Simulation summary

## AsHoOZn (space group R-3m)
HSE06 results
remark: 4f levels left out
theoretical E_g (direct): 1.41 eV

## BeP4Si2Zn (space group I-4)
HSE06 results
theoretical E_g (direct): 1.95 eV

## Ag2CdS3SeSn (space group Cm)
HSE06 results
theoretical E_g (direct): 1.13 eV

## cubic In2O3
HSE06 results
theoretical E_g (direct): 2.59 eV
experiment: band gap = 2.7 eV